Simulation summary

- NaCs2P7 (space group P1, #1): HSEsol theoretical electronic band gap 2.92 eV
- AlWGe (space group I4mm, #107): PBE theoretical electronic band gap 0.00 eV